Calculated properties

| Compound | Symmetry | Case | Functional | Calculated energy band gap [eV] |
|---|---|---|---|---|
| Al4Pt2Mo2Nb | #21 | external pressure of 4 GPa | HSE06 | 0.00 |
| C4H20Cl6Ir2O6 | #2 | (001) plane strained biaxially by +1.6% | r2SCANh | 3.40 |